CuSnBiTe3 (space group P21/m), (010) surface, 8.5 Å film
functional: HSE06
theoretical minimum vertical band gap: 1.565 eV

theta-Al2O3 (0 0 1) surface, film 10.9 angstroms in thickness
functional: LDA
theoretical minimum vertical band gap: 2.960 eV
measured: bulk Al2O3 (α (corundum), R-3c): band gap 9.0 eV (approximate value)